Computed values

When the VS2(100) surface (space group #136) (8.5 Å film) is calculated with DFT-PBEsol, the mean density of states in a window of roughly ±0.2 eV centred on E_F is 0.923 states/eV per atom.

When the Si2CGe(11-20) surface (space group #186) (3.4 Å film) is calculated with DFT-PBEsol, the mean density of states in a window of roughly ±0.2 eV centred on E_F is 0.100 states/eV per atom.

When a (10-10) film of WN (about 8 Å thick, with In for the outermost W) is calculated with DFT-PBE, the mean density of states in a window of roughly ±0.2 eV centred on E_F is 0.422 states/eV per atom.

We ran revPBE on the ScVSi4(110) surface (space group #22) (8.4 Å film) and found that its mean density of states in a window of roughly ±0.2 eV centred on E_F is 0.722 states/eV per atom.

When a freestanding sheet of orthorhombic WTe2 (3 layers) is calculated with r²SCAN+rVV10, the mean density of states in a window of roughly ±0.2 eV centred on E_F is 0.166 states/eV per atom.

We ran optB88-vdW on a freestanding sheet of 2H-NbS2 (4 layers) and found that its mean density of states in a window of roughly ±0.2 eV centred on E_F is 0.913 states/eV per atom.

We ran DFT-r2SCAN on the (11-20) surface of ZrWC2 (space group P-6m2) (6.2 Å film) and found that its mean density of states in a window of roughly ±0.2 eV centred on E_F is 0.497 states/eV per atom.

When a (100)-oriented film of ordered PtGe0.5Si0.5 (about 7 Å thick (on the ordered crystal's own axes), with Pb for the outermost Ge) is calculated with DFT-PBEsol, the mean density of states in a window of roughly ±0.2 eV centred on E_F is 0.410 states/eV per atom.

When the (11-20) surface of 1T-NiTe2 (space group P-3m1) (7.7 Å film) is calculated with DFT-r2SCAN, the mean density of states in a window of roughly ±0.2 eV centred on E_F is 0.612 states/eV per atom.

We ran DFT-PBE on the RhCo(10-10) surface (space group #166) (5.3 Å film) and found that its mean density of states in a window of roughly ±0.2 eV centred on E_F is 1.531 states/eV per atom, its degree of spin polarisation around E_F is -36.00 % and its highest spin magnetic moment among all atomic sites is 2.009 μB.

We ran DFT-PBE on YCuCoP2 (space group #119) and found that its mean density of states in a window of roughly ±0.2 eV centred on E_F is 0.346 states/eV per atom, its Voigt–Reuss–Hill shear modulus is 74.21 GPa, its Young's modulus (Voigt–Reuss–Hill average) is 188.2 GPa, its elastic tensor component C11 is 240.3 GPa, its elastic tensor component C12 is 69.02 GPa and its elastic tensor component C13 is 98.44 GPa.

We ran revPBE on ordered CoGa0.5Al0.5 (space group #123) and found that its mean density of states in a window of roughly ±0.2 eV centred on E_F is 0.502 states/eV per atom and its mean Fermi velocity ⟨v_F⟩ is 2.559 10⁵ m/s.